Computed values

ωB97M-V//ωB97X-D3(BJ) gives the gas-phase dissociative ionization e⁻ + MgMe(NH2) → Mg(NH2)⁺ + CH3 + 2 e⁻ (remark: not checked against measurements) a reaction threshold energy from thermochemistry at 0 K of 9.85 eV.

r2SCAN gives Si-site B in zircon-type hafnium silicate (charge -1, D2d symmetry, local vibrational mode: the highest of 3, in a phonon gap) (remark: its lab check passed, but had no case like this) a harmonic vibrational frequency shift on substituting ¹⁰B for the defect's ¹¹B of 30.1 cm⁻¹.

PBEsol on r2SCAN+rVV10 geometries gives perovskite SrTiO3 with 1 Al for Ti and 1 Ta for Ti in 4 formula units (lowest arrangement found, stress-free, space group P4/m, pseudocubic axes a ≤ b ≤ c) (remark: not checked against measurements) a mean Z*_aa(Sr) of 2.53 e, an average Sr Born charge Z* parallel to b of 2.53 e, a mean Sr Born charge Z* parallel to the c axis of 2.63 e, a mean Z*_aa(Ta) of 8.04 e, an average Ta Born charge Z* parallel to b of 8.04 e and a mean Ta Born charge Z* parallel to the c axis of 6.15 e.

RPA+rSE@PBEsol//r2SCAN+rVV10 gives atomic O adsorbed on hydroxylated anatase TiO2(001), with 4.7 terminal OH per nm² (coverage of 0.78 nm⁻²) (remark: not checked against measurements; the real surface's reconstruction is left out; a bond of the surface opens) a binding energy to the surface (negative if bound) of -2.21 eV.

PBE0-D3(BJ)//ωB97X-D3(BJ) predicts that the gas-phase dissociation SeOF2 → SeF2 + O (remark: not checked against measurements) has a 0 K bond dissociation energy of 4.47 eV.

HSE06 gives P migration by the interstitial mechanism in CaF2 [Fm-3m] (path: the lowest for long-range travel within one plane, charge -1) (remark: a rival form or path lies close; not checked against measurements) a lowest principal value of the elastic dipole difference, saddle point minus orientation-averaged ground state (positive = expansive) of -7.7 eV, an intermediate principal value of the saddle-point elastic dipole tensor relative to the orientation-averaged ground state (positive = expansive) of -5.7 eV and a highest principal value of the activation elastic dipole tensor (saddle point minus orientation-averaged ground state, positive for expansion) of 10.1 eV.

DD-r2SCAN predicts that an Al vacancy in corundum (alumina) (spin state with total moment 2 μB for defect charge +1 and 3 μB for defect charge 0, metastable form of the defect at charge +1) (remark: may be a broken-symmetry spin state; the spin is unsure; the carrier changes its orbital on the way; from an extrapolated curve; such barriers missed their lab check, and real ones can be far lower) has a classical hole trapping barrier from configuration-coordinate potential energy curves, defect charge 0 before capture of 0.04 eV.

transition-state theory on ωB97M-V//r2SCAN+rVV10 gives the reaction Mo(CO)6 → Mo(CO)5* + CO on amorphous Si₃N₄, surface groups: 4.3 NH₂/nm² + 4.3 NH/nm² (1.16 nm² slab cell, gas phase at 10 Pa) (remark: r2SCAN+rVV10 missed its lab check on sticking probabilities; its edge-sharing tetrahedra may be unusually reactive; one patch of a glass that a learned potential made; the slab has a lower form) a log10 of the net turnover frequency in s⁻¹ at 150 °C, neglecting competing reactions of -7.9, a log10 of the net turnover frequency in s⁻¹ at 250 °C, neglecting competing reactions of -6.4, a log10 of the net turnover frequency in s⁻¹ at 350 °C, neglecting competing reactions of -5.4 and a log10 of the net turnover frequency in s⁻¹ at 450 °C, neglecting competing reactions of -4.7.

DD-RSH-CAM gives O-site Se in tetragonal zirconia (remark: this charge state isn't settled) a distance between Se and its nearest neighbor Zr in the -3 charge state of 2.54 Å, a magnitude of the Se displacement from its lattice site for defect charge -3 of 0.37 Å, a distance between Se and its nearest neighbor Zr in the -4 charge state of 2.55 Å and a magnitude of the Se displacement from its lattice site for defect charge -4 of 0.39 Å.

DD-RSH-CAM gives interstitial Ru in alpha-GeSe [Pnma] (remark: a lower state may be missing; a further charge may be stable; this method missed its lab check) a maximum stable charge state of 2 e and a lower limit of the stable charge states of -2 e.

B2GP-PLYP-D3(BJ)//ωB97X-D3(BJ) predicts that the gas-phase dissociative ionization e⁻ + Hf(NCO) → Hf + NCO⁺ + 2 e⁻ (remark: not checked against measurements; an atom's spin-orbit lowering may be too small) has a reaction threshold energy from thermochemistry at 0 K of 17.13 eV.

r2SCAN + T-matrix and Boltzmann transport gives N-site F in hexagonal gallium nitride (defect charge +2, conc. 1E20 cm-3, temp. 300 K, relaxation-time approx., w/o free-carrier scattering) (remark: this method missed its lab check on dopants that give free carriers; the defect's scattering is probably a little low) a frequency at which the cumulative κ_L reaches 50% of its total of 2.0 THz and a phonon MFP at 50% thermal conductivity accumulation of 1100 nm.